Simulation summary

crystal & method & remark & enthalpy barrier at 298 K with respect to the free reactants on the triplet potential energy surface [kJ/mol] \\
\hline
formation of RhHClF(PF₃) from RhCl(PF₃) and HF by gas-phase oxidative addition & PBE0-D3(BJ)//ωB97X-D3(BJ) & the same calculation in ωB97M-V missed its lab check on activation energies & 127.8 \\